EAM (force field) gives Fe4Pt3Ni (P4/mmm) (remark: without LO-TO splitting) a highest-frequency Γ mode without LO–TO splitting of 293 1/cm.
DFT (PBEsol) predicts that BaCa2Au2 (Cmc21) (remark: without LO-TO splitting) has a highest-frequency Γ mode without LO–TO splitting of 200 1/cm.
MACE-MPA-0 (machine-learned potential) gives Na2CdTiO4 (I-4) (remark: without LO-TO splitting) a highest-frequency Γ mode without LO–TO splitting of 700 1/cm.
MACE-MPA-0 (machine-learned potential) predicts that LaY2In (I-4m2) (remark: without LO-TO splitting) has a highest-frequency Γ mode without LO–TO splitting of 136 1/cm.
MACE-MPA-0 (machine-learned potential) gives Co2Ni3Cu (P-3m1) (remark: without LO-TO splitting) a highest-frequency Γ mode without LO–TO splitting of 264 1/cm.
PET-OMat-S (machine-learned potential) predicts that Ni6Zn8Ga (R-3) (remark: without LO-TO splitting) has a highest-frequency Γ mode without LO–TO splitting of 269 1/cm.
DFT (PBEsol) gives Ca2LaN2 (R-3m) (remark: without LO-TO splitting) a highest-frequency Γ mode without LO–TO splitting of 474 1/cm.
DFT-LDA predicts that Sr2Ca3Zn2 (C2/m) (remark: without LO-TO splitting) has a highest-frequency Γ mode without LO–TO splitting of 178 1/cm.
PET-OMat-S (machine-learned potential) predicts that Nb2W3Mo4 (P-3m1) (remark: without LO-TO splitting) has a highest-frequency Γ mode without LO–TO splitting of 246 1/cm.
SevenNet-l3i5 (machine-learned potential) predicts that Cs4HgP2 (R-3m) (remark: without LO-TO splitting) has a highest-frequency Γ mode without LO–TO splitting of 321 1/cm.
DFT (PBEsol) predicts that Y5RuCu4 (P4/mmm) (remark: without LO-TO splitting) has a highest-frequency Γ mode without LO–TO splitting of 203 1/cm.
MACE-MPA-0 (machine-learned potential) predicts that Hf3NbCN2 (I4mm) (remark: without LO-TO splitting) has a highest-frequency Γ mode without LO–TO splitting of 544 1/cm.
PET-MAD-S 1.6 (machine-learned potential) predicts that FrZnAs (P-6m2) (remark: without LO-TO splitting) has a highest-frequency Γ mode without LO–TO splitting of 218 1/cm.
MACE-MPA-0 (machine-learned potential) gives MgZrAg (P4/nmm) (remark: without LO-TO splitting) a highest-frequency Γ mode without LO–TO splitting of 208 1/cm.
DFT (PBEsol) predicts that AuIn8 (I4/mmm) (remark: without LO-TO splitting) has a highest-frequency Γ mode without LO–TO splitting of 117 1/cm.
PET-OMat-S (machine-learned potential) predicts that LiTaCoAl (F-43m) (remark: without LO-TO splitting) has a highest-frequency Γ mode without LO–TO splitting of 488 1/cm.
DFT (PBEsol) predicts that MoCoNi2 (Cmcm) (remark: without LO-TO splitting) has a highest-frequency Γ mode without LO–TO splitting of 285 1/cm.
DFT (PBEsol) gives TiNb2Mo (F-43m) (remark: without LO-TO splitting) a highest-frequency Γ mode without LO–TO splitting of 241 1/cm.
DFT (PBEsol) predicts that HfAgZn (I4mm) (remark: without LO-TO splitting) has a highest-frequency Γ mode without LO–TO splitting of 180 1/cm.
PET-OMat-S (machine-learned potential) gives TaW6 (R-3) (remark: without LO-TO splitting) a highest-frequency Γ mode without LO–TO splitting of 195 1/cm.
EAM (force field) predicts that Co4PtNi (Pmm2) (remark: without LO-TO splitting) has a highest-frequency Γ mode without LO–TO splitting of 301 1/cm.
DFT (PBEsol) predicts that MgSc3Au2 (P4/mmm) (remark: without LO-TO splitting) has a highest-frequency Γ mode without LO–TO splitting of 270 1/cm.
DFT (PBEsol) predicts that TiRhCu (I4mm) (remark: without LO-TO splitting) has a highest-frequency Γ mode without LO–TO splitting of 256 1/cm.
MACE-MPA-0 (machine-learned potential) predicts that BaScSn (P4/nmm) (remark: without LO-TO splitting) has a highest-frequency Γ mode without LO–TO splitting of 161 1/cm.
DFT (PBEsol) predicts that Cd4ZnS4Se (R3m) (remark: without LO-TO splitting) has a highest-frequency Γ mode without LO–TO splitting of 318 1/cm.
PET-OMAD-S (machine-learned potential) predicts that CaMg5As4 (P-3m1) (remark: without LO-TO splitting) has a highest-frequency Γ mode without LO–TO splitting of 281 1/cm.
EAM (force field) gives Fe2Co3Pd3 (P3m1) (remark: without LO-TO splitting) a highest-frequency Γ mode without LO–TO splitting of 286 1/cm.
r2SCAN meta-GGA gives Ti4MnSe8 (F-43m) (remark: without LO-TO splitting) a highest-frequency Γ mode without LO–TO splitting of 286 1/cm.
DFT (PBEsol) predicts that NaLiBe2As2 (P-3m1) (remark: without LO-TO splitting) has a highest-frequency Γ mode without LO–TO splitting of 597 1/cm.
SevenNet-0+D3(BJ) (machine-learned potential) predicts that YLuO3 (R3c) (remark: without LO-TO splitting) has a highest-frequency Γ mode without LO–TO splitting of 597 1/cm.
PET-OMat-S (machine-learned potential) gives Ba2ThAg2Se5 (C2/m) (remark: without LO-TO splitting) a highest-frequency Γ mode without LO–TO splitting of 180 1/cm.
PET-OMat-S (machine-learned potential) gives RbNaHg2Br6 (R-3) (remark: without LO-TO splitting) a highest-frequency Γ mode without LO–TO splitting of 144 1/cm.